First-principles data

Fr2Se3 in Cc, neutral He interstitial, 30-atom cell, Se-rich by r²SCAN+D4 (remark: doubtful: it includes the strain energy of another functional's geometry) => E_f 0.23 eV
monoclinic discandium trisulfide (Sc₂S₃) in C2/c, neutral vacant Sc site (site 1 of 2), 30-atom host supercell, Sc-rich regime by MACE-MPA-0 (machine-learned potential) => E_f 7.07 eV
trigonal Sc₂HfRu₃ in P3̄m1, neutral Ru-on-Hf antisite defect, pure-element reservoirs, 36-atom supercell by HSE06 (remark: doubtful: it includes the strain energy of another functional's geometry) => E_f 2.87 eV
orthorhombic Ba₃CaMg in Cmcm, neutral vacant Mg site, pure-element reservoirs, 30-atom supercell by r2SCAN => E_f 0.75 eV